Computed values

Crystal & Case & Theory & Remark & Adsorption energy difference from the bare surface (positive if weaker) [eV] \\
\hline
IrCl(CO)3(ads) on Zn-precovered Ir(111) with an Zn areal density of 15.5 × 10^14 cm⁻² & cell cross-section 1.03 nm^2 & r²SCAN+rVV10//rev-vdW-DF2 & the same calculation in rev-vdW-DF2 missed its lab check on clean surfaces; it may split as it lands; it binds differently on the clean surface & 2.13 \\